Formula; Space group; Theory; Theoretical band gap [eV]
AuNb₄; I4/m; r²SCAN; 0.00